Calculated properties

Formula & System & Functional & Remark & Shortest Cu–Cu bond length [angstrom] & Cu-Cu bond length (max) [angstrom] & Cu–Mo bond length to the adsorbate [angstrom] \\
\hline
bare Cu(111) & surface Cu atom (bonded to 9 Cu, and to Mo of the adsorbate; 0.1 Å below the adsorbate-free surface's top heavy atom; one of 2 alike) beside the adsorbed product of the step MoO2Cl* → MoO2* + Cl* (earlier: MoO2Cl2 dissociates at its bond to Cl), coverage 1.14 per nm² & r²SCAN+rVV10 & the product may have lower forms & 2.41 & 2.66 & 2.49 \\